DFT results

A free-standing (10-10) nanofilm (thickness 1.12 nm) of MoP in No. 187 (8 atomic layers, unlike faces with the top one P-terminated, with 9.7 O atoms/nm² adsorbed in an ordered layer on the top face, 300 K, current along [1-210]) was studied in PBEsol on rescaled r²SCAN geometries (remark: not checked against measurements), where its Sharvin conductance per unit width equals 7.38 G₀/nm, its ballistic Landauer conductance per cross-sectional area G/A equals 0.514 ×10¹⁵ S/m², its per-area ballistic conductance ratio (G/A)/(G/A)_bulk equals 0.819, its σ/σ_bulk (same constant τ) equals 0.606 and its ballistic conductance relative to the clean film along the same crystal direction equals 0.909.

A free-standing (101) nanofilm (thickness 0.75 nm) of CuAl₂ in No. 140 (12 atomic layers, both faces Al-terminated and cut 0.34 Å above the next Cu layer, with 4.3 N atoms/nm² adsorbed in an ordered layer on the top face, 300 K, current along [1-1-1]) was studied in r2SCAN (remark: not checked against measurements; partly reconstructed from the ideal cut), where its Sharvin conductance per unit width equals 4.10 G₀/nm, its ballistic Landauer conductance per cross-sectional area G/A equals 0.424 ×10¹⁵ S/m², its per-area ballistic conductance ratio (G/A)/(G/A)_bulk equals 0.444, its σ/σ_bulk (same constant τ) equals 0.298 and its ballistic conductance relative to the clean film along the same crystal direction equals 0.658.

A free-standing (110) nanofilm (thickness 1.74 nm) of TaC in No. 225 (11 atomic layers, 300 K, current along [1-10]) was studied in RPBE on rescaled r²SCAN geometries (remark: not checked against measurements), where its ballistic conductance per unit width for a Fermi level shift of -0.2 eV equals 15.8 G₀/nm, its ballistic conductance per unit width for a Fermi level shift of -0.1 eV equals 15.6 G₀/nm, its ballistic conductance per unit width for a Fermi level shift of +0.1 eV equals 15.3 G₀/nm and its ballistic conductance per unit width for a Fermi level shift of +0.2 eV equals 14.7 G₀/nm.

A free-standing (11-20) nanofilm (thickness 0.63 nm) of Pd₂Al₃ in No. 164 (3 atomic layers, 300 K, current along [0001]) was studied in RPBE on rescaled r²SCAN geometries (remark: not checked against measurements), where its Sharvin conductance per unit width equals 5.93 G₀/nm, its ballistic Landauer conductance per cross-sectional area G/A equals 0.716 ×10¹⁵ S/m², its per-area ballistic conductance ratio (G/A)/(G/A)_bulk equals 1.57 and its σ/σ_bulk (same constant τ) equals 1.32.

A free-standing (100) nanofilm (thickness 1.1 nm) of CoSi in No. 198 (20 atomic layers, both faces Co/Si-terminated and cut 0.87 Å above the next Co/Si layer, with 5.2 N atoms/nm² adsorbed in an ordered layer on the top face, 300 K, current along the more conductive in-plane <100> axis) was studied in RPBE on rescaled r²SCAN geometries (remark: not checked against measurements; functionals differ widely on its moments), where its ballistic conductance per unit width for a Fermi level shift of -0.2 eV equals 3.96 G₀/nm, its ballistic conductance per unit width for a Fermi level shift of -0.1 eV equals 3.45 G₀/nm, its ballistic conductance per unit width for a Fermi level shift of +0.1 eV equals 3.54 G₀/nm and its ballistic conductance per unit width for a Fermi level shift of +0.2 eV equals 3.75 G₀/nm.

A free-standing (010) nanofilm (thickness 1.24 nm) of TiSi₂ in No. 70 (with a the shortest axis and c the longest, 18 atomic layers, both faces Si-terminated and cut 0.72 Å above the next Ti layer, with 4.9 N atoms/nm² adsorbed in an ordered layer on the top face, 300 K, current along [10-1]) was studied in RPBE on rescaled r²SCAN geometries (remark: not checked against measurements; partly reconstructed from the ideal cut), where its ballistic conductance per unit width for a Fermi level shift of -0.2 eV equals 6.05 G₀/nm, its ballistic conductance per unit width for a Fermi level shift of -0.1 eV equals 5.67 G₀/nm, its ballistic conductance per unit width for a Fermi level shift of +0.1 eV equals 5.85 G₀/nm and its ballistic conductance per unit width for a Fermi level shift of +0.2 eV equals 6.12 G₀/nm.

A free-standing (110) nanofilm (thickness 0.21 nm) of PtAl₂ in No. 225 (1 atomic layer, 300 K, current along [1-10]) was studied in PBEsol + non-self-consistent spin-orbit coupling on rescaled r²SCAN geometries (remark: not checked against measurements), where its Sharvin conductance per unit width equals 3.06 G₀/nm, its ballistic Landauer conductance per cross-sectional area G/A equals 1.14 ×10¹⁵ S/m², its per-area ballistic conductance ratio (G/A)/(G/A)_bulk equals 1.33 and its σ/σ_bulk (same constant τ) equals 1.28.

Within PBEsol on rescaled r²SCAN geometries, a free-standing (111) nanofilm (thickness 0.69 nm) of AuAl₂ in No. 225 (6 atomic layers, both faces Al-terminated and cut 0.87 Å above the next Au layer, 300 K, current along [1-21]) (remark: not checked against measurements) is found to have a Sharvin conductance per unit width of 7.43 G₀/nm, a ballistic Landauer conductance per cross-sectional area G/A of 0.831 ×10¹⁵ S/m², a per-area ballistic conductance ratio (G/A)/(G/A)_bulk of 1.11 and a σ/σ_bulk (same constant τ) of 0.766.

A free-standing (001) nanofilm (thickness 1.05 nm) of Ni₂Si in No. 62 (18 atomic layers, both faces Ni-terminated and cut 0.64 Å above the next Si layer, 300 K, current along [100]) was studied in r2SCAN (remark: not checked against measurements), where its ballistic conductance per unit width for a Fermi level shift of -0.2 eV equals 5.98 G₀/nm, its ballistic conductance per unit width for a Fermi level shift of -0.1 eV equals 6.95 G₀/nm, its ballistic conductance per unit width for a Fermi level shift of +0.1 eV equals 6.44 G₀/nm and its ballistic conductance per unit width for a Fermi level shift of +0.2 eV equals 6.85 G₀/nm.

Within PBEsol + non-self-consistent spin-orbit coupling on rescaled r²SCAN geometries, a free-standing (10-10) nanofilm (thickness 1.2 nm) of TaSi₂ in No. 180 (17 atomic layers, both faces Si-terminated and cut 0.66 Å above the next Si layer, 300 K, current along [0001]) (remark: not checked against measurements) is found to have a ballistic conductance per unit width for a Fermi level shift of -0.2 eV of 2.78 G₀/nm, a ballistic conductance per unit width for a Fermi level shift of -0.1 eV of 4.11 G₀/nm, a ballistic conductance per unit width for a Fermi level shift of +0.1 eV of 4.98 G₀/nm and a ballistic conductance per unit width for a Fermi level shift of +0.2 eV of 4.45 G₀/nm.

A free-standing (10-10) nanofilm (thickness 2.91 nm) of Cu₂Al₃ in No. 164 (25 atomic layers, both faces Al-terminated, 300 K, current along [0001]) was studied in RPBE on rescaled r²SCAN geometries (remark: not checked against measurements), where its Sharvin conductance per unit width equals 15.0 G₀/nm, its ballistic Landauer conductance per cross-sectional area G/A equals 0.391 ×10¹⁵ S/m², its per-area ballistic conductance ratio (G/A)/(G/A)_bulk equals 0.637 and its σ/σ_bulk (same constant τ) equals 0.397.

Within RPBE on rescaled PBEsol geometries, a free-standing (0001) nanofilm (thickness 1.19 nm) of Co in No. 194 (6 atomic layers, with 9.6 F atoms/nm² adsorbed in an ordered layer on the top face, 300 K, current along [11-20]) (remark: not checked against measurements) is found to have a Sharvin conductance per unit width of 13.2 G₀/nm, a ballistic Landauer conductance per cross-sectional area G/A of 0.840 ×10¹⁵ S/m², a per-area ballistic conductance ratio (G/A)/(G/A)_bulk of 0.789, a σ/σ_bulk (same constant τ) of 0.704 and a relative contribution of the majority spin channel to the total ballistic conductance of 44 %.

Within RPBE on rescaled r²SCAN geometries, a free-standing (001) nanofilm (thickness 1.42 nm) of Os₂Al₃ in No. 139 (10 atomic layers, both faces Al-terminated and cut 1.26 Å above the next Os layer, 300 K, current along [010]) (remark: not checked against measurements) is found to have a ballistic conductance per unit width for a Fermi level shift of -0.2 eV of 12.3 G₀/nm, a ballistic conductance per unit width for a Fermi level shift of -0.1 eV of 10.3 G₀/nm, a ballistic conductance per unit width for a Fermi level shift of +0.1 eV of 8.43 G₀/nm and a ballistic conductance per unit width for a Fermi level shift of +0.2 eV of 7.89 G₀/nm.

Within PBEsol on rescaled r²SCAN geometries, a free-standing 1.1 nm thick (0001) film of NbSi2 in P6222 (5 atomic layers, 300 K, current along [10-10]) (remark: not checked against measurements) is found to have a Sharvin conductance per unit width of 7.72 G₀/nm, a ballistic Landauer conductance per cross-sectional area G/A of 0.547 ×10¹⁵ S/m², a per-area ballistic conductance ratio (G/A)/(G/A)_bulk of 1.57 and a σ/σ_bulk (same constant τ) of 1.05.

A free-standing 1.99 nm thick (001) film of Al3Hf in I4/mmm (D022 structure, 9 atomic layers, both faces Al-terminated, 300 K, current along [010]) was studied in r2SCAN (remark: not checked against measurements), where its Sharvin conductance per unit width equals 10.9 G₀/nm, its ballistic Landauer conductance per cross-sectional area G/A equals 0.424 ×10¹⁵ S/m², its per-area ballistic conductance ratio (G/A)/(G/A)_bulk equals 0.814 and its σ/σ_bulk (same constant τ) equals 0.616.

A free-standing (0001) nanofilm (thickness 1.28 nm) of WC in No. 187 (9 atomic layers, both faces W-terminated, with 6.8 F atoms/nm² adsorbed in an ordered layer on the top face, 300 K, current along [11-20]) was studied in RPBE on rescaled r²SCAN geometries (remark: not checked against measurements), where its ballistic conductance per unit width for a Fermi level shift of -0.2 eV equals 5.73 G₀/nm, its ballistic conductance per unit width for a Fermi level shift of -0.1 eV equals 5.61 G₀/nm, its ballistic conductance per unit width for a Fermi level shift of +0.1 eV equals 5.90 G₀/nm and its ballistic conductance per unit width for a Fermi level shift of +0.2 eV equals 5.91 G₀/nm.

Within PBEsol, a free-standing (111) nanofilm (thickness 1.2 nm) of Ni in No. 225 (6 atomic layers, 300 K, current along [10-1]) (remark: not checked against measurements) is found to have a ballistic conductance per unit width for a Fermi level shift of -0.2 eV of 25.5 G₀/nm, a ballistic conductance per unit width for a Fermi level shift of -0.1 eV of 25.3 G₀/nm, a ballistic conductance per unit width for a Fermi level shift of +0.1 eV of 26.3 G₀/nm and a ballistic conductance per unit width for a Fermi level shift of +0.2 eV of 23.8 G₀/nm.

A free-standing 0.61 nm thick (112) film of Pt2Si in I4/mmm (3 atomic layers, 300 K, current along [1-10]) was studied in RPBE on rescaled r²SCAN geometries (remark: not checked against measurements), where its ballistic conductance per unit width for a Fermi level shift of -0.2 eV equals 2.59 G₀/nm, its ballistic conductance per unit width for a Fermi level shift of -0.1 eV equals 2.57 G₀/nm, its ballistic conductance per unit width for a Fermi level shift of +0.1 eV equals 2.62 G₀/nm and its ballistic conductance per unit width for a Fermi level shift of +0.2 eV equals 3.06 G₀/nm.

A free-standing 2.86 nm thick (001) film of Ru2Al3 in I4/mmm (20 atomic layers, both faces Al-terminated and cut 1.26 Å above the next Ru layer, 300 K, current along [010]) was studied in RPBE on rescaled r²SCAN geometries (remark: not checked against measurements), where its Sharvin conductance per unit width equals 17.7 G₀/nm, its ballistic Landauer conductance per cross-sectional area G/A equals 0.475 ×10¹⁵ S/m², its per-area ballistic conductance ratio (G/A)/(G/A)_bulk equals 0.994 and its σ/σ_bulk (same constant τ) equals 1.01.

A free-standing (111) nanofilm (thickness 1.85 nm) of ScAl in No. 221 (19 atomic layers, both faces Al-terminated, 300 K, current along [10-1]) was studied in PBEsol on rescaled r²SCAN geometries (remark: not checked against measurements), where its Sharvin conductance per unit width equals 5.72 G₀/nm, its ballistic Landauer conductance per cross-sectional area G/A equals 0.242 ×10¹⁵ S/m², its per-area ballistic conductance ratio (G/A)/(G/A)_bulk equals 0.634 and its σ/σ_bulk (same constant τ) equals 0.337.

Within PBEsol + non-self-consistent spin-orbit coupling on rescaled r²SCAN geometries, a free-standing 0.62 nm thick (110) film of OsSi in Pm-3m (3 atomic layers, 300 K, current along [001]) (remark: not checked against measurements) is found to have a Sharvin conductance per unit width of 8.44 G₀/nm, a ballistic Landauer conductance per cross-sectional area G/A of 1.05 ×10¹⁵ S/m², a per-area ballistic conductance ratio (G/A)/(G/A)_bulk of 2.96 and a σ/σ_bulk (same constant τ) of 1.48.

Within RPBE on rescaled r²SCAN geometries, a free-standing (10-11) nanofilm (thickness 2.9 nm) of Ti in No. 194 (26 atomic layers, both faces Ti-terminated and cut 0.37 Å above the next layer, 300 K, current along [1-210]) (remark: not checked against measurements; functionals differ widely on its moments) is found to have a Sharvin conductance per unit width of 20.7 G₀/nm, a ballistic Landauer conductance per cross-sectional area G/A of 0.548 ×10¹⁵ S/m², a per-area ballistic conductance ratio (G/A)/(G/A)_bulk of 0.884, a σ/σ_bulk (same constant τ) of 0.745 and a relative contribution of the majority spin channel to the total ballistic conductance of 49 %.

Within PBEsol on rescaled r²SCAN geometries, a free-standing 0.46 nm thick (10-10) film of Al3Ir in P63/mmc (4 atomic layers, both faces Al-terminated, 300 K, current along [1-210]) (remark: not checked against measurements; partly reconstructed from the ideal cut) is found to have a ballistic conductance per unit width for a Fermi level shift of -0.2 eV of 3.92 G₀/nm, a ballistic conductance per unit width for a Fermi level shift of -0.1 eV of 3.62 G₀/nm, a ballistic conductance per unit width for a Fermi level shift of +0.1 eV of 3.52 G₀/nm and a ballistic conductance per unit width for a Fermi level shift of +0.2 eV of 3.34 G₀/nm.